Calculated properties

At the PBEsol level, Sc2ZnAl3 (Pmm2) shows an E_form of -0.5 eV atom⁻¹. According to N12-SX, ordered Hf0.75Zr0.25S2 (R-3m, no. 166) has a calculated E_g of 1.9 eV.